crystal & space group & case & method & result & lab value \\
\hline
Pb3CdSn2Te6 & Cmmm & - & SevenNet-0 (machine-learned potential) & volume 34 Å³ per atom & - \\
Fe2Pt3Ni3 & P4mm, tetragonal & - & DFT-PBEsol & lattice constant a 3.745 Å; lattice constant c 7.169 Å; density 14.41 g/cm³; mean distance to the nearest neighbour 2.519 Å; shortest distance from Pt to its first shell of neighbours 2.549 Å; longest distance from Pt to its first shell of neighbours 2.751 Å & - \\
CuBiS2 & Pnma, orthorhombic & - & RPBE & calculated smallest direct gap 0.688 eV & band gap = 1.65 eV (approximate value) \\
TaS2 & - & atomically thin sheet, in-plane εxx = εyy = +1% & PET-OMat-S (machine-learned potential) & energy relative to the unstrained cell 2.821 meV/atom; mean in-plane stress, positive in tension 1.386 N/m & - \\